rhombohedral Be$_{6}$NiZn(11-20) surface in No. 166, 7.3 Å film | PBEsol+DMFT | calculated E$_{g}$ 0.0 eV
tetragonal Ta$_{3}$In in No. 123 | GGA-PBEsol | B$_{0}$ 170 GPa
trigonal CdZn$_{5}$SSe$_{5}$ in No. 156, Ga replacing Zn (site 1 of 5), 1 in 15 | r²SCAN | cell length a 4.037 angstrom | lattice constant c 19.95 angstrom | average distance from the impurity site to the 4 nearest atoms 2.587 angstrom | per-atom volume change ΔV/V$_{0}$ 1.259 %
monoclinic NiB (nickel monoboride) in No. 15, Al replacing B, 1 in 16 | HSE | average DOS within approximately ±0.4 eV of the Fermi level 0.314 states/eV per atom
orthorhombic Cu$_{6}$InSi in No. 25, neutral In monovacancy, 32-atom cell, from the pure elements | PET-OMat-S (machine-learned potential) | formation energy E$_{f}$ 1.2 eV
tetragonal Ca$_{2}$MnPd$_{3}$As$_{4}$ in No. 115, neutral Pd on the As site (site 2 of 3), 30-atom cell | PBEsol+DMFT | largest lasting magnetic moment of any d shell in the paramagnetic regime 3.665 μ_B | highest instantaneous on-site magnetic moment of the d electrons 3.796 μ_B
tetragonal scheelite bismuth vanadium tetraoxide in No. 88, Ir replacing vanadium, 1 in 4 | vdW-DF (remark: doubtful) | total magnetization of the cell 0.222 μ_B | largest single-site spin moment (m$_{max}$) 0.108 μ_B
trigonal S (elemental sulfur) in No. 145, Be substitutional (site 1 of 2), 1 in 27 | PBEsol+D3(BJ) (remark: doubtful: it includes the strain energy of another functional's geometry) | substitution energy E$_{sub}$ 0.3 eV
triclinic CuTaVO$_{6}$ in No. 1 | PET-OMat-S (machine-learned potential) (remark: not the ground state) | Hill-averaged shear modulus G$_{H}$ 48.15 GPa | isotropic Young's modulus in the Voigt–Reuss–Hill (VRH) scheme 125.3 GPa | maximum zone-centre vibrational frequency of the computational cell 852.7 1/cm | isotropic Poisson ratio (VRH) 0.301 | longitudinal acoustic velocity (polycrystalline average) 5.317 km/s | polycrystalline transverse sound velocity 2.835 km/s
monoclinic Au$_{3}$Ag$_{2}$CuIn$_{2}$ in No. 8 | r²SCAN | average DOS within approximately ±0.2 eV of the Fermi level 0.280 states/eV per atom
monoclinic Y$_{5}$TeSe$_{5}$ in No. 12 | GGA-PBEsol | atomic volume 26 Å³ per atom
cubic ordered Mg$_{0.75}$Cd$_{1.25}$Si in No. 215 | r²SCAN | density 4.823 g/cm³ | mean NN distance 2.746 angstrom | cell length a 6.360 angstrom | average nearest-neighbor distance around Mg (CN = 4) 2.746 angstrom | average nearest-neighbor distance around Cd (CN = 4) 2.759 angstrom
rhombohedral Hf$_{2}$Nb$_{2}$Ti$_{3}$C$_{7}$ in No. 166 | r²SCAN | formation enthalpy -1.0 eV atom⁻¹
InAl3N4 in P21, Si substituting for N (site 1 of 4), 1 in 16 | PET-OMat-S (machine-learned potential) | substitution energy E$_{sub}$ 6.2 eV
YAgCuIn in F-43m, neutral Cu-on-Y antisite, 32-atom cell | GGA-PBEsol | average DOS within approximately ±0.4 eV of the Fermi level 0.404 states/eV per atom
monoclinic Ga$_{2}$NP(010) surface in No. 8, 7.0 Å film | PET-MAD-S 1.6 (machine-learned potential) | E$_{surf}$ 0.7 J m-2
monoclinic ZrWMoN$_{2}$ in No. 9 | HSE | calculated E$_{g}$ 0.0 eV
cubic HfNbMn$_{2}$ in No. 225 | r²SCAN | average DOS within approximately ±0.2 eV of the Fermi level 0.614 states/eV per atom | average v$_{F}$ 4.653 10⁵ m/s | near-E$_{F}$ spin polarization -50.03 % | largest single-site spin moment (m$_{max}$) 0.540 μ_B
monoclinic Zn$_{3}$Se$_{2}$Te(010) surface in No. 9, 12.3 Å film | r2SCAN+D4 | E$_{surf}$ 0.4 J m-2
hexagonal Y$_{3}$Au$_{5}$ in No. 189 | r2SCAN+SOC | average DOS within approximately ±0.2 eV of the Fermi level 0.473 states/eV per atom
rhombohedral MnRuFeAl in No. 160, neutral Fe monovacancy, 32-atom cell, from the pure elements | BLYP (remark: doubtful: it includes the strain energy of another functional's geometry) | formation energy E$_{f}$ 1.1 eV
orthorhombic HgZn$_{4}$S$_{3}$Se$_{2}$(100) surface in No. 44, 3.9 Å film | HISS | calculated lowest direct bandgap 3.346 eV
trirutile nickel tantalate | PBE0 (remark: doubtful: the k-points may have missed a band edge, or a crossing of bands) | calculated largest gap near E$_{F}$ 5.235 eV | calculated HOMO-LUMO gap 5.235 eV
monoclinic diarsenic triselenide in No. 14, Ga replacing As (site 1 of 2), 1 in 16 | rVV10 | substitution energy E$_{sub}$ -0.3 eV